Computed values

DFT (LDA) gives Ni2MoS2Se4 in P3m1 a density of electronic states g(E) within roughly 0.2 eV on either side of the Fermi level of 0.402 states/eV per atom. DFT-PBEsol predicts that Nb2Co2SiGe in P-4m2 (-1.2% uniaxial strain along [001]) has an electron band mass of 0.22 m_e. rev-vdW-DF2 gives GeAt2 in P6_3mc an electron band mass of 0.17 m_e. PBEsol+D3(BJ) gives 21H-SiC (+2% biaxial strain in the (0001) plane) an electron band mass of 0.45 m_e. As measured, unstrained SiC (α, wurtzite, P63mc) has an electron mass of 0.6 m_e.